crystal & symmetry & case & theory & result & observed \\
\hline
Ga2NbScSb2 & Amm2 & - & PBEsol & longest distance from Nb to its first shell of neighbours 2.906 Å & - \\
In3GaP4 & P-43m & -1.2% biaxial strain in the (111) plane & PBE & hole mass (harmonic mean over directions) 0.144 m_e; energy relative to the unstrained cell 3.281 meV/atom; mean in-plane stress, positive in tension -1.745 GPa & - \\
B2 PtSc & - & - & MS2 & theoretical band gap 0.00 eV & band gap = 0 eV (CsCl type, a metal, no gap) \\
TiHfSi2 & P2_1/m & biaxial ε_∥ = +1.2%, (001) plane & WC & density of states within about 0.2 eV of the Fermi level 0.284 states/eV per atom & - \\
GaIn3Te2Se2 & F222 & +2% [001] uniaxial strain, lateral dimensions fixed & PBEsol & energy relative to the unstrained cell 1.194 meV/atom; uniaxial stress, positive in tension 0.902 GPa & - \\
AlN & P-6m2 & - & rVV10 & elastic constant C33 29.27 GPa; elastic constant C44 24.41 GPa; Poisson's ratio (Hill average) 0.278 & AlN (P63mc): Poisson's ratio = 0.25 (ceramic, 298 K) \\
GeSb2Se2Te2 & - & isolated sheet, +2% in-plane uniaxial strain perpendicular to the shortest lattice vector & HSE06@PBE & theoretical smallest direct gap 0.959 eV & - \\
VNb3Se6 & P6_322 & - & RPBE & net moment 0.20 μB per atom & - \\